Simulation summary

crystal & space group & case & functional & remark & result \\
\hline
WMoS2Se2 & P-6m2, No. 187 & neutral oxygen interstitial defect (O_i), pure-element reservoirs, 36-atom supercell & rVV10 & doubtful: the cells may differ in a second way, such as a distortion that only some of them made, so their differences needn't come from the stated change & ΔE_f -0.34 eV \\
tungsten digermanide(101) surface & I4/mmm, No. 139 & t_film = 9.2 Å & r²SCAN & - & E_vac − E_F 4.88 eV \\